First-principles data

Fr2MgH4 [I4/mmm] by r²SCAN -> mh* (ab plane) 1.3 m_0, effective mass of holes in the c direction 0.87 m_0
BeP [C2/m] by r²SCAN -> hole mass 3° off [101] 0.20 m_0, b-axis hole effective mass 0.66 m_0, hole mass 3° off [10−1] 0.69 m_0
C11H16BrN [P21] by r²SCAN+rVV10 -> b-axis hole effective mass 10 m_0, valence-band hole effective mass at an angle of 2° to the reciprocal axis a* 16 m_0, hole effective mass at 2 degrees from the crystallographic c direction 44 m_0
Sr2YCu2CoO7 [Fmmm] by r²SCAN+U -> b-axis hole effective mass 0.40 m_0, a-axis hole effective mass 0.41 m_0
KCo4(PO4)3 [Pnnm] by r²SCAN+U -> effective mass of holes in the c direction 6.2 m_0, a-axis hole effective mass 42 m_0
MgMnInO4 [P4122] by r²SCAN+U -> effective mass of holes in the c direction 4.0 m_0
Cu2ScGaO4 [P-3m1] by r²SCAN -> mh* (ab plane) 1.9 m_0, effective mass of holes in the c direction 7.1 m_0
Li4PmTb3Te8 [R-3m] by r²SCAN+rVV10 -> mh* (ab plane) 1.3 m_0, effective mass of holes in the c direction 0.26 m_0
MnScInBr6 [P312] by r²SCAN+U+rVV10 -> mh* (ab plane) 1.2 m_0, effective mass of holes in the c direction 0.56 m_0
RbNa2MnCl6 [P1] by r²SCAN+U+rVV10 -> hole mass 18° off the (010) normal 5.2 m_0, hole eff. mass (19° from ab-plane normal) 20 m_0, hole mass 10° off [111] 24 m_0
CsBSe2 [C2/c] by r²SCAN+rVV10 -> effective mass of holes in the c direction 0.77 m_0, hole effective mass perpendicular to the bc plane 1.2 m_0
iron diindium tetraselenide [I-42m] by r²SCAN+rVV10 -> mh* (ab plane) 4.0 m_0, effective mass of holes in the c direction 9.3 m_0